First-principles data

formula & symmetry & case & theory & remark & result & lab value \\
\hline
Pt2NCl & P-4m2 & - & MACE-MPA-0 (machine-learned potential) & - & second-order elastic constant C44 15.75 GPa; isotropic Poisson ratio (VRH) 0.415; longitudinal sound velocity v_l (polycrystalline) 3.249 km/s; polycrystalline transverse sound velocity 1.238 km/s; elastic-constant Debye temperature T_D 166.0 K & - \\
tetragonal Hf2LaNaO6 & P4/mmm, tetragonal & - & MACE-MPA-0 (machine-learned potential) & - & second-order elastic constant C44 61.04 GPa; isotropic Poisson ratio (VRH) 0.301; longitudinal sound velocity v_l (polycrystalline) 6.153 km/s; polycrystalline transverse sound velocity 3.282 km/s; elastic-constant Debye temperature T_D 454.6 K & - \\
α-aluminum & - & started as fcc & r2SCAN+rVV10 & - & second-order elastic constant C44 46.35 GPa & C44 28 GPa (single crystal, 300 K) \\
Rh3Si2Se2 & R-3m & - & SevenNet-l3i5 (machine-learned potential) & - & second-order elastic constant C44 38.65 GPa; isotropic Poisson ratio (VRH) 0.308; longitudinal sound velocity v_l (polycrystalline) 4.855 km/s; polycrystalline transverse sound velocity 2.557 km/s; elastic-constant Debye temperature T_D 341.6 K & - \\
hexagonal ReCaH9 & P63/mmc, hexagonal & - & PET-OMat-S+D3(BJ) (machine-learned potential) & - & second-order elastic constant C44 5.86 GPa & - \\
HfV2Nb2N5 & R3m & - & PET-MAD-S 1.6 (machine-learned potential) & - & second-order elastic constant C44 148.6 GPa; isotropic Poisson ratio (VRH) 0.323; longitudinal sound velocity v_l (polycrystalline) 6.674 km/s; polycrystalline transverse sound velocity 3.410 km/s; elastic-constant Debye temperature T_D 524.9 K & - \\
trigonal HgCd2SeTe2 & P3m1, trigonal & - & DFT-PBE & doubtful & second-order elastic constant C44 11.77 GPa; isotropic Poisson ratio (VRH) 0.348; longitudinal sound velocity v_l (polycrystalline) 2.980 km/s; polycrystalline transverse sound velocity 1.439 km/s; elastic-constant Debye temperature T_D 148.6 K & - \\
rhombohedral GaTlCo4Fe2 & R-3m, rhombohedral & - & PET-OMat-S (machine-learned potential) & - & second-order elastic constant C44 58.30 GPa & - \\
tetragonal Cu2SrS2 & I4/mmm, tetragonal & - & DFT-r2SCAN & - & second-order elastic constant C44 17.20 GPa & - \\
rhombohedral ordered Sc0.5In0.5N & R-3m, rhombohedral & - & MACE-MPA-0 (machine-learned potential) & - & second-order elastic constant C44 77.27 GPa; isotropic Poisson ratio (VRH) 0.252; longitudinal sound velocity v_l (polycrystalline) 6.650 km/s; polycrystalline transverse sound velocity 3.828 km/s; elastic-constant Debye temperature T_D 550.2 K & - \\
CaZnFe4O8 & R3m & - & rigid-ion Morse (force field) & - & second-order elastic constant C44 51.42 GPa; isotropic Poisson ratio (VRH) 0.344; longitudinal sound velocity v_l (polycrystalline) 7.304 km/s; polycrystalline transverse sound velocity 3.561 km/s; elastic-constant Debye temperature T_D 537.2 K & - \\
trigonal Zn5CaO6 & P31m, trigonal & - & MACE-MPA-0 (machine-learned potential) & - & second-order elastic constant C44 31.25 GPa; isotropic Poisson ratio (VRH) 0.372; longitudinal sound velocity v_l (polycrystalline) 5.698 km/s; polycrystalline transverse sound velocity 2.570 km/s; elastic-constant Debye temperature T_D 365.3 K & - \\